amorphous InGaZnO4 of low density (5.53 g/cm³), O atom (neighbours Ga at 1.87 Å (which has 4 O), Zn at 1.89 Å (4 O), In at 2.06 Å (5 O); 3.23 Å from the defect) at an O vacancy (charge 0; the missing O was bonded to 1 Ga and 3 Zn; nearest metals Zn at 1.7 Å, Ga at 1.8 Å, Zn at 2.2 Å, Zn at 3.3 Å and Zn at 3.5 Å) by r2SCAN ΔSCF (remark: not checked against measurements; a learned potential made the glass) => core-level O 1s binding-energy shift (relative to its element's mean in the defect-free film) -0.72 eV